First-principles data

With ωB97M-V//ωB97X-D3(BJ), we obtain for the gas-phase dissociation ClO2F⁻ (much stretched) → ClO2 + F⁻ (remark: not checked against measurements) a dissociation energy at 0 K of 1.10 eV.
Calculations on the gas-phase dissociation SiH2(py)⁺ → SiH(py) + H⁺ (py: pyridine) with ωB97M-V//ωB97X-D3(BJ) (remark: not checked against measurements) yield a dissociation energy at 0 K of 10.05 eV.
Calculations on the LaCl2 + SiH3⁺ product channel in the gas-phase dissociation of La(SiH3)Cl2⁺ with ωB97M-V//ωB97X-D3(BJ) (remark: not checked against measurements) yield a dissociation energy at 0 K of 2.71 eV.
Calculations on the gas-phase dissociation Sr(OH)2⁻ → Sr(OH) + OH⁻ with ωB97M-V//ωB97X-D3(BJ) (remark: not checked against measurements) yield a dissociation energy at 0 K of 3.10 eV.
With ωB97M-V//ωB97X-D3(BJ), we obtain for the gas-phase dissociation In(NMe3)⁻ → In⁻ + NMe3 (remark: not checked against measurements; an atom's spin-orbit lowering may be too small; more diffuse functions might bind the anion more; the ion is at best metastable; a dipole-bound anion wouldn't show in this basis) a dissociation energy at 0 K of 0.08 eV.
With ωB97M-V//ωB97X-D3(BJ), we obtain for the gas-phase dissociation WCp(CO)2(NO)⁺ → W(CO)2(NO)⁺ + Cp (remark: not checked against measurements) a dissociation energy at 0 K of 5.18 eV.
Calculations on the gas-phase dissociation HfCl3(OAc)⁻ → HfCl2(OAc) + Cl⁻ with ωB97M-V//ωB97X-D3(BJ) (remark: not checked against measurements) yield a dissociation energy at 0 K of 2.49 eV.
With ωB97M-V//ωB97X-D3(BJ), we obtain for WF4(OH)⁺ → WF3(OH)⁺ + F (gas phase) (remark: not checked against measurements) a dissociation energy at 0 K of 4.53 eV.
Calculations on the gas-phase dissociation SnEtCl3⁺ → SnEtCl2⁺ + Cl with ωB97M-V//ωB97X-D3(BJ) (remark: not checked against measurements) yield a dissociation energy at 0 K of 1.56 eV.
With ωB97M-V//ωB97X-D3(BJ), we obtain for Si3H8⁻(g) → SiH(SiH3)2(g) + H⁻(g) (remark: not checked against measurements; the ion is at best metastable) a dissociation energy at 0 K of 2.78 eV.
Calculations on the gas-phase dissociation SnCl(OEt)⁻ → Sn(OEt) + Cl⁻ with ωB97M-V//ωB97X-D3(BJ) (remark: not checked against measurements) yield a dissociation energy at 0 K of 1.68 eV.
Calculations on the reaction AlH2I⁺(g) → AlH2(g) + I⁺(g) with ωB97M-V//ωB97X-D3(BJ) (remark: not checked against measurements) yield a dissociation energy at 0 K of 4.50 eV.